First-principles data

vdW-DF2 predicts that TaF5 on an otherwise clean Cu(111) surface (adsorbed without dissociation, 1.14/nm²) has a minimum Ta-Cu distance between adsorbate Ta and surface Cu of 3.33 angstrom.